First-principles data

Formula; Symmetry; System; Theory; Result
monoclinic Al5 As3 Ga1 P2 Sb1; Cm; -; PET-MAD-S 1.6 (machine-learned potential); cell volume per atom 23.1 A^3/atom
PaC2; I4/mmm; (001) surface, 9.1 Å film; DFT (PBEsol); DOS near E_F (about ±0.2 eV) 0.785 states/eV per atom
GeBiSbTe2Se2; -; sheet; DFT (PBEsol); conduction band minimum below the vacuum level 4.73 eV
monoclinic Al1 As1 Ga5 P5; Pm; Zn_{Ga} (site 1 of 5), site fraction 1/10; DFT (LDA); substitution energy E_sub 0.85 eV